DFT results

amorphous InGaZnO4 generated with a cooling rate of 270 K/ps, O atom (of a hydroxyl; neighbours Zn at 1.98 Å (which has 4 O), Zn at 1.99 Å (5 O), In at 2.13 Å (5 O); H at 1.030 Å; 1.03 Å from the defect) at interstitial H (charge +1; as a hydroxyl; nearest metals Zn at 2.4 Å, Zn at 2.5 Å, Zn at 2.6 Å, Ga at 2.6 Å and In at 2.6 Å), broadening = 1 eV, energy calibrated to expt. ZnO peak | LAK with a full core hole on r²SCAN geometries (remark: such values missed their lab check; a learned potential made the glass) | oxygen K-edge XAS onset (0.25 Mb cross-section threshold) 533.43 eV | absorption-weighted mean photon energy ⟨E⟩ at the O K edge from 528 to 548 eV 540.02 eV | photon energy of the 1st of 2 absorption maxima at the oxygen K edge 540.7 eV | position of the 2nd of 2 oxygen K-edge absorption peaks 546.6 eV